First-principles data

With r2SCAN+rVV10, we obtain for a surface O atom (bonded to 2 Hf; 0.3 Å below the surface's top heavy atom; one of 8 alike) of bare (001) surface of monoclinic HfO2 (remark: the surface is metastable, as it has a lower form) a shortest bond length O-Hf of 1.99 Å and a longest bond length O-Hf of 2.08 Å.

With rev-vdW-DF2//r2SCAN+rVV10, we obtain for the reaction O-H* + O-SiMe2(NMe2)* → (O)2SiMe2* + HNMe2 (later ligand exchange; following O-H* + SiMe2(NMe2)2 → O-SiMe2(NMe2)* + HNMe2; the grafted Si is bonded to one O of the surface) on amorphous SiO2 with an areal OH density of 4.1 groups/nm² (1.45 nm² surface cell) (remark: r2SCAN+rVV10 missed its lab check on barriers; a lower path may exist; one patch of a glass that a learned potential made) an activation barrier of 0.80 eV and a reverse barrier (from the adsorbed products) of 0.87 eV.

Calculations on an O atom (bonded to 1 In and 2 Ga; 3.81 Å from the defect) at interstitial H (charge -1; as a hydroxyl; nearest metals Zn at 2.7 Å, In at 2.7 Å, Ga at 3.0 Å, Ga at 3.1 Å and In at 3.2 Å) in low-density amorphous InGaZnO4 (5.24 g/cm³) with LAK on r2SCAN geometries (remark: such values missed their lab check; a learned potential made the glass; metals trap two of the electrons, and in HSE06 such forms are almost never as stable as charge +1; includes a lasting rearrangement of the glass) yield a quadrupole coupling C_Q of ¹⁷O of 5.31 MHz.

Calculations on monoclinic P21/c Hf0.5Zr0.5O2 doped with 6.25% Ti on the cation sites (epitaxially strained to the (001) plane of the polar phase at -1% biaxial strain, in its own lowest-energy orientation, single Hf15Zr15Ti2O64 SQS) with r2SCAN+rVV10 yield an effective coordination number of O of 3.4 and a mean bond length of O of 2.115 Å.

Calculations on a Zn atom (bonded to 5 O; 3.13 Å from the defect) at interstitial H (charge -1; as H on metal; nearest metals Zn at 1.7 Å, Zn at 1.8 Å, Zn at 2.5 Å, Zn at 2.6 Å and Zn at 3.0 Å) in amorphous oxide of In and Zn in the atomic ratio 1:3 with LAK on r2SCAN geometries (remark: such values missed their lab check; a learned potential made the glass; usually not the lowest form at this charge; includes a lasting rearrangement of the glass) yield a quadrupole coupling C_Q of ⁶⁷Zn of -21.5 MHz.

With DD-r2SCAN, we obtain for a vacancy of F in CaF2 in Fm-3m (in its lowest form at each charge) (remark: not checked against measurements) a relaxation volume (charge 0) of 1.3 Å³.

With B2GP-PLYP-D3(BJ)//ωB97X-D3(BJ), we obtain for the gas-phase ion-pair formation e⁻ + FeCp(SiH3)(CO)2 → Fe(SiH3)(CO)2⁺ + Cp⁻ + e⁻ (remark: not checked against measurements; the double hybrid and the other functionals disagree) a thermochemical threshold energy at 0 K of 11.08 eV.

Calculations on the reaction SiF2I* → SiF2* + I* on Si-terminated CoSi2(111) with r2SCAN+rVV10//rev-vdW-DF2 (remark: the same calculation in rev-vdW-DF2 missed its lab check; the top lies below the separated reactants or products) yield an activation barrier from the adsorbed reactant of -0.07 eV.

With RPBE//rev-vdW-DF2, we obtain for CH3C(CH3)O* → CH3C(CH2)O* + H* on Mo(110) (remark: not checked against measurements) a reaction energy (each species adsorbed separately) of -0.56 eV.

With binary-encounter-Bethe (BEB) theory on Hartree-Fock orbitals with an ωB97M-V threshold, we obtain for gaseous P(tBu)Cl2 (name: (tert-butyl)dichlorophosphine) (remark: not checked against measurements) a peak total electron-impact ionization cross section of 19.5 Å² and an electron energy at the peak of the ionization cross section of 72 eV.

Calculations on the etch step *W + *F → WF(g) (the W is an adatom, and takes F from the terrace) on F-covered W(110) (0.9 F atoms per nm² on the terrace) (1.13 nm² surface cell) with r2SCAN+rVV10 (remark: the open-shell product is less sure) yield a zero-point correction to the reaction energy (to the separated products) of -0.04 eV.

Calculations on CH3C(O)NCH* → CH3C(O)NC* + H* on Cu(111) with r2SCAN+rVV10//rev-vdW-DF2 (remark: the same calculation in rev-vdW-DF2 missed its lab check) yield an activation barrier from the adsorbed reactant of 0.87 eV.

With rev-vdW-DF2 with HSE06 band edges, we obtain for Zr substituting for Zn in zinc telluride (ZnTe) in F-43m (chemical potentials referenced to the elemental phases) (remark: not checked against measurements) a formation energy with Fermi level in mid gap of 1.31 eV and a most stable charge with Fermi level in mid gap of 1 e.

With RPBE + transition-state theory with r2SCAN vibrations, we obtain for interstitial Ru in ruthenium monosilicide (RuSi) in Pm-3m (remark: the same calculation in r2SCAN missed its lab check on diffusion in compounds; a lower path may exist) a log10 of the defect's own diffusion coefficient in cm²/s at 300 °C of -7.6.

Calculations on gaseous Zr(OMe)4(CO)⁻ (doublet, anion of: carbonyltetramethoxozirconium) with ωB97X-D3(BJ) yield a Hirshfeld charge on the Zr atom of 0.69 e, a least positive Hirshfeld charge on one methoxo ligand of -0.34 e, a most positive Hirshfeld charge on one methoxo ligand of -0.32 e, a Hirshfeld charge on the carbonyl ligand of -0.35 e, a Hirshfeld spin population on the Zr atom of 0.21 and a Hirshfeld spin population on each methoxo ligand of 0.02.

Calculations on the Nb-for-Hf substitution in a metal-insulator-metal structure of monoclinic HfO2(010) with Mo(110) contacts and 5.6 nm⁻² of excess O (interface #1, 3.2 Å from the electrode's outermost atomic layer, in the monoclinic phase of HfO2, CN = 7 (O), 9.4×10¹³/cm²) with r²SCAN (remark: one site in one model; not checked against measurements) yield a formation energy at the electrode's Fermi level (against bcc Nb and hcp Hf) of 2.88 eV.

With r²SCAN, we obtain for an H atom (neighbours Zn at 1.83 Å (which has 4 O); nearest O at 2.27 and 2.40 Å) with the most spin in its sphere at interstitial H (charge 0; as H on metal; nearest metals Zn at 1.8 Å, Zn at 2.3 Å, Ga at 2.5 Å, Ga at 2.9 Å and Ga at 3.1 Å) in amorphous oxide of Ga and Zn in the atomic ratio 5:1 (remark: a learned potential made the glass; this form is never the stable one in HSE06) an isotropic ¹H hyperfine coupling of 1167 MHz, a principal ¹H hyperfine value (smallest in size) of 1164 MHz, a principal ¹H hyperfine value (middle in size) of 1168 MHz and a principal ¹H hyperfine value (largest in size) of 1170 MHz.

With HSE06 ΔSCF on r2SCAN geometries, we obtain for Zn on Al's site in wurtzite AlN in P63mc (charge -1, atom: N with 3 Al at 1.84 to 1.85 Å and 1 Zn at 2.02 Å, 2.0 Å from the defect) (remark: such values missed their lab check) a core-level N 1s binding-energy shift (relative to the perfect crystal) of -1.06 eV.

In the lab, GaAs (F-43m) shows a defect level above the valence band of 34.8 meV (for Si, acceptor, As site, low temperature) and a defect level above the valence band of 0.0345 eV (for Si, acceptor). With DD-RSH-CAM, we obtain for Si substituting for As in zinc-blende gallium(III) arsenide (remark: spin-orbit coupling matters here, and is left out; may be too deep; this method missed its lab check) a transition level above valence band (0/-1) of 0.26 eV and a transition level below conduction band (0/-1) of 1.31 eV.

Calculations on OH_ads → H_ads + O_ads on the (10-15) surface of ruthenium with harmonic transition-state theory on rev-vdW-DF2 (remark: this method missed its lab check on barriers) yield a log10 of the forward rate constant in s⁻¹ (200 °C) of 5.5, a log10 of the forward rate constant in s⁻¹ (300 °C) of 6.8, a log10 of the forward rate constant in s⁻¹ (400 °C) of 7.7 and a log10 of the backward rate constant in s⁻¹ (300 °C, per site at unit coverages) of 2.7.

Calculations on H(i) migration in dinickel silicide (Ni2Si) in Pnma (at the top of the highest barrier on the 3D diffusion pathway, 3 Ni and 1 Si neighboring H) with r²SCAN yield a Bader charge of H of -0.40 e and a Bader volume of H of 3.1 Å³.

With r²SCAN, we obtain for an O atom (bonded to 3 In and 1 Zn at 1.89 to 2.23 Å) in a-InGaZnO (In:Ga:Zn = 10:1:1) (quenched, defect-free, sample ID 2) (remark: such values missed their lab check; a learned potential made the glass) a quadrupole coupling C_Q of ¹⁷O of 1.05 MHz and a field-gradient asymmetry η of 0.74.

Calculations on gaseous HfCpBr2⁻ (singlet, anion of: dibromo(cyclopentadienyl)hafnium) with ωB97X-D3(BJ) (remark: a ground state's spin is unsure) yield a Hirshfeld charge on the Hf atom of 0.17 e, a Hirshfeld charge on the cyclopentadienyl ligand of -0.49 e and a Hirshfeld charge on each Br atom of -0.34 e.

With r2SCAN+rVV10//rev-vdW-DF2, we obtain for the reaction Ti(N(CH3)2)2(NH2)* → Ti(N(CH3)2)(NH2)* + N(CH3)2* on N/Ti-terminated TiN(100) (remark: the same calculation in rev-vdW-DF2 missed its lab check) an activation barrier from the adsorbed reactant of 1.40 eV.

Calculations on CdPt2Sr2 in Immm (r2SCAN-optimized geometry with lattice parameters a < b < c) with HSE06 yield a mean Fermi velocity of 8.29 ×10⁵ m/s.

With r2SCAN+rVV10, we obtain for the reaction H* + H* → H2(g) (recombinative desorption) at two bonded surface atoms (Ga-H and N-H) on (10-10)-oriented GaN with an otherwise clean surface and −3.0% in-plane biaxial strain (1.24 nm² surface cell) a H-H distance at the transition state (a bond that the reaction forms) of 0.94 Å, a Ga-H distance at the transition state (a bond that the reaction breaks) of 1.86 Å, a N-H distance at the transition state (a bond that the reaction breaks) of 1.55 Å and a lower bound on the transition state's imaginary frequency of 1250 cm-1.

With r2SCAN-D4/SMD//B3LYP-D4 with 12 explicit outer waters, we obtain for the protolytic equilibrium [Ni(C2O4)(H2O)4] ⇌ [Ni(C2O4)(OH)(H2O)3]⁻ + H⁺ in aqueous medium (ligand, in any protonation state: oxalate) (remark: the same calculation in ωB97M-V/SMD missed its lab check; the method's mean absolute error on like measurements is 2.6 log units) a pKa at 25 °C of 7.2.

Calculations on a Cl atom (bonded to 3 Co of the surface; one of 2 alike) of the adsorbed product of the step MoO2Cl* → MoO2* + Cl* (earlier: MoO2Cl2 dissociates at its bond to Cl) on pristine cobalt (0001) substrate (surface coverage 1.19 nm⁻²) with RPBE ΔSCF on r2SCAN+rVV10 geometries (remark: not checked against measurements; the product may have lower forms) yield a core-level Cl 2p3/2 binding-energy shift (relative to Cl bonded to Mo in gaseous MoO2Cl2, after adding the adsorbate-free surface's work function) of -2.96 eV.

With HSE06, we obtain for an adjacent V_W–H_ad pair in a free-standing 2H-WSe2 monolayer (remark: such sites, shapes and spins missed their lab check) a height of the H atom above the sheet's outer atomic plane (charge 0) of 1.18 Å, a Bader charge of the H atom (charge 0) of -0.09 e, a distance from the H atom to its nearest neighbour, Se (charge -1) of 1.49 Å, a height of the H atom above the sheet's outer atomic plane (charge -1) of 1.15 Å, a Bader charge of the H atom (charge -1) of -0.11 e and a distance from the H atom to its nearest neighbour, Se (charge -2) of 1.49 Å.

With PBEsol ΔSCF on HSE06 geometries, we obtain for an N atom (bonded to 1 Al at 1.91 Å and 3 Ga at 1.95 to 1.96 Å; 3.9 Å from the defect's centre; 3.5 Å into the Al0.25Ga0.75N from the interface at the Ga face (0001) of GaN) at interstitial H (charge -1; 2.3 Å into the Al0.25Ga0.75N from the interface at the Ga face (0001) of GaN) in a stack of epitaxial Al0.25Ga0.75N constrained to the in-plane lattice of its GaN(0001) substrate (remark: atoms' shifts narrowly missed their lab check; one small model of the interface; the alloy is an ordered stand-in) a core-level N 1s binding-energy shift (relative to the same atom without the defect) of -0.27 eV, an initial-state part of the N 1s shift (relative to the same atom without the defect) of -0.26 eV and a final-state (screening) part of the N 1s shift (relative to the same atom without the defect) of -0.01 eV.

Calculations on the gas-phase reaction HfI4 + Si(OOH)(OSiH3)3 → Hf(OOSi(OSiH3)3)I3 + HI (second reactant: a molecular model of a hydroperoxide; surface modeled: silica) with transition-state theory with Eckart tunneling on PBE0-D3(BJ)//ωB97X-D3(BJ) (remark: not checked against measurements; another of the model's groups binds in the highest saddle, which may lie too low; overstated, as the saddle lies below the reactants) yield a log10 of the rate constant in cm³ molecule⁻¹ s⁻¹ (100 °C, high-pressure limit) of -13.6, a log10 of the rate constant in cm³ molecule⁻¹ s⁻¹ (200 °C, high-pressure limit) of -14.3, a log10 of the rate constant in cm³ molecule⁻¹ s⁻¹ (300 °C, high-pressure limit) of -14.7 and a log10 of the rate constant in cm³ molecule⁻¹ s⁻¹ (400 °C, high-pressure limit) of -15.0.

Calculations on Mo substituting for Sn in alpha-stannous oxide in P4/nmm with r2SCAN+rVV10 yield a distance from the Mo atom to its nearest neighbour, O (charge +1) of 1.97 Å, a displacement of the Mo atom from the lattice site (charge +1) of 0.28 Å, a distance from the Mo atom to its nearest neighbour, O (charge 0) of 2.09 Å and a displacement of the Mo atom from the lattice site (charge 0) of 0.31 Å.